DFT results

At the r²SCAN+rVV10 with HSE06 band edges level, the O self-interstitial (O_{i}) in Ba2OTe (P4/nmm) (remark: further charges may be stable) shows a charge-state transition level (0/2−) referenced to the VBM of 1.54 eV and a charge-state transition level (0/2−) under the CBM of 1.07 eV. At the hybrid DFT (HSE06) level, the Zn–Cu complex (Zn_{Ga}–Cu_{Ga}) in cubic GaAs shows a binding energy Eb (Fermi level at the valence band maximum, positive means attraction) of 0.13 eV, a binding energy Eb (Fermi level in the middle of the gap, positive means attraction) of -0.39 eV, a binding energy Eb (Fermi level at the conduction band minimum, positive means attraction) of -0.59 eV and a binding energy Eb (neutral pair from neutral constituents, positive means attraction) of 0.13 eV.